Simulation summary

## O(2×1)/W(110) with threefold-hollow adsorption at θ_O = 0.5, Hf atom (in Cl3Hf; bonded to 3 Cl, and to 2 O of the surface) of reacted HfCl4 (split into Cl3Hf (on O and W) and Cl (on W)), coverage 0.88 per nm²
r²SCAN+rVV10 results
remark: other products may be lower
smallest bond length d(Hf–Cl): 2.32 angstrom
longest Hf-Cl bond distance: 2.46 angstrom
shortest adsorbate–surface Hf–O distance: 2.05 angstrom
length of the longest bond from hafnium to surface oxygen: 2.12 angstrom
vertical offset Δz from the highest non-H atom of the pre-adsorption surface: 1.5 angstrom